First-principles data

PBEsol run on orthorhombic Rh2AgSc3Ge3 (space group Amm2) finished: energy of formation = -0.88 eV per atom
HSE06 run on orthorhombic MoTaS3Te (space group Imm2), neutral sulfur vacancy (V(S)) (site 2 of 3), supercell size: 24 atoms (remark: doubtful: the cells may differ in a second way, such as a distortion that only some of them made, so their differences needn't come from the stated change) finished: density of states within about 0.4 eV of the Fermi level = 0.290 states/eV per atom
SevenNet-0 (machine-learned potential) run on rhombohedral NiCo2FeSe6 (space group R3), substitutional platinum on the cobalt site (Pt(Co)) (site 2 of 2), 1 in every 6 substituted finished: substitution energy = 0.20 eV
SCAN run on monoclinic TlCs2As (space group P21/m), (010) surface plane, 9.9 Å slab finished: calculated band gap = 0.68 eV
r2SCAN run on monoclinic La4GePTe2 (space group P2/m), neutral tellurium-on-phosphorus antisite (Te(P)), 32-atom cell, chemical potentials of the pure elements finished: defect formation energy = 0.03 eV
rMS-RPBEl run on hexagonal W5VN6 (space group P-6m2), substitutional oxygen on the nitrogen site (O(N)) (site 1 of 3), 1 in every 24 substituted finished: density of states within about 0.4 eV of the Fermi level = 0.460 states/eV per atom
r2SCAN+D3(BJ)-ATM run on monoclinic ZrHfS2Se2 (space group P21/m), 2D form, 2-layer slab finished: calculated smallest direct gap = 1.093 eV
HSE06 run on GaRhSe3, neutral selenium vacancy (V(Se)) (next to 1 Ga and 3 Rh) in a sheet, 20-atom cell, chemical potentials of the pure elements (remark: doubtful: it includes the strain energy of another functional's geometry) finished: defect formation energy = 2.71 eV